First-principles data

Within rigid-ion Morse (force field), 2H delafossite CuCrO₂ (+1.5% equibiaxial strain in (0001), other strain components zero) is found to have a strain energy of 4.920 meV atom⁻¹ and an average in-plane normal stress (+ tensile, − compressive) of 4.530 GPa.

KPF₆ (R3̄) ([0001], [112̄0] shear strain component = +3.6%) was studied in DFT-r2SCAN, where its strain energy equals 0.465 meV atom⁻¹ and its stress in shear equals 0.300 GPa.

the vanadium cobalt germanide VCoGe (Pnma) (-0.8% biaxial strain parallel to (001)) was studied in DFT-r2SCAN, where its strain energy equals 1.795 meV atom⁻¹ and its average in-plane normal stress (+ tensile, − compressive) equals -2.688 GPa.

Within PET-MAD-S 1.6 (machine-learned potential), V5MnSi2 (P-4m2) (+1.5% uniaxial strain along [001], other dimensions held) is found to have a strain energy of 2.778 meV atom⁻¹ and an applied uniaxial stress (σ > 0 for tension) of 4.966 GPa.

Within PET-OMAD-S (machine-learned potential), the gold rhodium selenide AuRhSe₂ (P6₃/mmc) ([0001], [112̄0] shear strain component = +2.25%) is found to have a strain energy of 0.607 meV atom⁻¹ and a stress in shear of 0.392 GPa.

Within SevenNet-0 (machine-learned potential), intermetallic Ba₃Mg₃In₂Ga (P6̄2m) (+1% biaxial strain parallel to (112̄0)) is found to have a strain energy of 0.576 meV atom⁻¹ and an average in-plane normal stress (+ tensile, − compressive) of 0.286 GPa.

Within PET-MAD-S 1.6 (machine-learned potential), SrCF (C2/m) (-4.5% biaxial strain parallel to (001)) is found to have a strain energy of 24.32 meV atom⁻¹ and an average in-plane normal stress (+ tensile, − compressive) of -5.137 GPa.

Hf₃Zr₃GeSi₂ (P6̄2m) (+0.5% biaxial strain parallel to (112̄0)) was studied in DFT-PBEsol, where its strain energy equals 0.791 meV atom⁻¹ and its average in-plane normal stress (+ tensile, − compressive) equals 1.190 GPa.

MgV₂O₂F₈ (C2/m) (-1% biaxial strain parallel to (001)) was studied in PET-OMAD-S+D3(BJ) (machine-learned potential), where its strain energy equals 0.705 meV atom⁻¹ and its average in-plane normal stress (+ tensile, − compressive) equals -0.825 GPa.

Ti₂MnIr₂PdAl₂ (P4̄m2) (+2.4% biaxial strain parallel to (001)) was studied in DFT-PBEsol (remark: doubtful), where its strain energy equals 11.01 meV atom⁻¹.

Within PET-OMAD-S (machine-learned potential), the tantalum molybdenum nitride TaMoN (P4/nmm) (ε_[001] = +2%, uniaxial) is found to have a strain energy of 6.884 meV atom⁻¹ and an applied uniaxial stress (σ > 0 for tension) of 8.812 GPa.

Within SevenNet-0+D3(BJ) (machine-learned potential), 1T-PtS₂ ([112̄0], [0001] shear strain component = +6.75%) is found to have a strain energy of 1.851 meV atom⁻¹ and a stress in shear of 0.577 GPa.

intermetallic Hf₆Co₄Cu₅Au (Amm2) (ε_[001] = -0.8%, uniaxial) was studied in CHGNet 0.3.0 (machine-learned potential), where its strain energy equals 0.217 meV atom⁻¹ and its applied uniaxial stress (σ > 0 for tension) equals -0.499 GPa.

Mg₄SnSiO₈ (P3m1) (ε_[11̄00] = -1%, uniaxial) was studied in rigid-ion Morse (force field) (remark: doubtful: this method may have relaxed the cell to another structure than the given one), where its strain energy equals -38.60 meV atom⁻¹ and its applied uniaxial stress (σ > 0 for tension) equals 3.741 GPa.

Fe3Pd3Mn2 (Pmmm) (+1.6% biaxial strain in the (001) plane) was studied in PET-OMat-S (machine-learned potential) (remark: not the ground state), where its strain energy equals 4.547 meV atom⁻¹ and its average in-plane normal stress (+ tensile, − compressive) equals 3.090 GPa.

Within rev-vdW-DF2, POI₃ (Pmn2₁) (ε_[001] = +1%, uniaxial) is found to have a strain energy of 0.029 meV atom⁻¹ and an applied uniaxial stress (σ > 0 for tension) of 0.074 GPa.